{"compound": "palladium selenide Pd₅Se₈", "space_group": "No. 119", "system": "Pd_{Se}× defect (3-fold site), 26-site supercell", "method": "hybrid DFT (HSE06)", "density of states within about 0.4 eV of the Fermi energy [states/eV per atom]": 0.298}
{"compound": "ordered MoS₀.₅Te₁.₅", "space_group": "No. 156", "system": "Oᵢ× defect, 36-atom supercell, elemental reference states", "method": "TM", "remark": "doubtful: it includes the strain energy of another functional's geometry", "formation energy [eV]": 0.68}
{"compound": "YPdGa", "space_group": "Pnma", "system": "(001) surface, 7.5 Å film", "method": "DFT (r2SCAN)", "average nearest-neighbor distance [angstrom]": 2.660, "distance between the top and bottom atomic planes of the slab [angstrom]": 6.370, "smallest interatomic separation [angstrom]": 2.525}
{"compound": "intermetallic CaPdIn", "space_group": "No. 157", "method": "r2SCAN+SOC", "density of states within about 0.4 eV of the Fermi energy [states/eV per atom]": 0.468}
{"compound": "scandium vanadium oxide ScVO₃", "space_group": "No. 148", "system": "(0001) surface, 9.3 Å thin film", "method": "PBEsol+SOC", "magnetic moment [μB/atom]": 0.40}
{"compound": "intermetallic MgLaPt(100) slab", "space_group": "No. 129", "system": "8.4 Å thin film", "method": "DFT (PBEsol)", "E_vac − E_F [eV]": 3.18}
{"compound": "rubidium lithium cadmium sulfide RbLiCdS₂", "space_group": "No. 12", "system": "(010) surface, 6.3 Å thin film", "method": "r2SCAN+D3(BJ)-ATM", "calculated electronic band gap [eV]": 1.57}
{"compound": "SrAg2Te2", "space_group": "C2/c", "method": "hybrid DFT (HSE06)", "lattice constant a [angstrom]": 5.089, "lattice parameter b [angstrom]": 17.87, "c [angstrom]": 6.995, "crystal density [g/cc]": 5.844, "average nearest-neighbor distance [angstrom]": 2.866, "conventional unit cell angle β [degrees]": 93.58}
{"compound": "ordered NaAlS₀.₅Se₁.₅", "space_group": "No. 5", "system": "Sb_{S} defect, 1 of 6 replaced", "method": "DFT (LDA)", "remark": "doubtful: it includes the strain energy of another functional's geometry", "substitutional energy [eV]": 3.56}
{"compound": "intermetallic ScIr₂Ga₄(0001) slab", "space_group": "No. 166", "system": "6.9 Å thin film", "method": "r2SCAN+D3(BJ)+SOC", "E_vac − E_F [eV]": 4.35}
{"compound": "VWAsP(010) slab", "space_group": "No. 31", "system": "5.7 Å thin film", "method": "DFT (LDA)", "remark": "doubtful: it includes the strain energy of another functional's geometry", "surface energy [J/m2]": 2.47}
{"compound": "zirconium nickel gallium antimonide Zr₂Ni₄GaSb", "space_group": "No. 164", "system": "(10-10) surface, 7.1 Å thin film", "method": "DFT (r2SCAN)", "E_vac − E_F [eV]": 3.79}
{"compound": "intermetallic Ca₂YZn₃", "system": "(110)-oriented film, thickness ≈ 8 Å, Sr substituted for the outermost Ca", "method": "DFT (PBEsol)", "average nearest-neighbor distance [angstrom]": 3.011, "out-of-plane distance between the outermost atoms [angstrom]": 5.832, "shortest interatomic distance between a substituted site and the remainder of the film [angstrom]": 3.209}
{"compound": "Mg2Cd3STe4", "space_group": "Imm2", "method": "DFT (PBEsol)", "directionally averaged hole effective mass (harmonic mean) [m_e]": 0.450, "polycrystalline shear modulus in the Voigt-Reuss-Hill approximation [GPa]": 13.61, "modulus of elasticity (Hill average) [GPa]": 36.85, "Hill-averaged Poisson ratio": 0.353, "polycrystalline P-wave velocity [km/s]": 3.504}
{"compound": "RuCu3Al6", "space_group": "P3m1", "system": "Sn substituting for Al (site 3 of 6), 1 in 24", "method": "hybrid DFT (HSE06)", "density of states within about 0.4 eV of the Fermi energy [states/eV per atom]": 0.168}
{"compound": "intermetallic BaPtCu", "space_group": "No. 187", "system": "Au_{Pt} defect, 1 of 8 replaced", "method": "DFT (PBEsol)", "substitutional energy [eV]": -0.05}